Calculated properties

Task: estimate the r2SCAN+D4 result for Sb₂OSe₂ (C2/m).
Answer: net spin moment 0.00 μB per atom

Q: What does r2SCAN meta-GGA give for Zr₂NiSi₄SbTe (Cmmm)?
A: The net spin moment is 0.00 μB per atom.

Q: What does r2SCAN meta-GGA give for hexagonal antiperovskite Ba₃SbN (P6₃/mmc)?
A: The net spin moment is 0.00 μB per atom.

Q: What does r2SCAN meta-GGA give for C15 HfW₂?
A: The net spin moment is 0.00 μB per atom.

Task: estimate the r2SCAN meta-GGA result for PdCu₆Au₅ intermetallic (P4/mmm).
Answer: net spin moment 0.00 μB per atom

Task: estimate the r2SCAN meta-GGA result for Al₃BC (Pnma).
Answer: net spin moment 0.00 μB per atom

Task: estimate the r2SCAN meta-GGA result for ScTa2C3 (P-3m1).
Answer: net spin moment 0.00 μB per atom

Q: What does r2SCAN meta-GGA give for LaBiMgTiO6 (R3)?
A: The net spin moment is 0.00 μB per atom.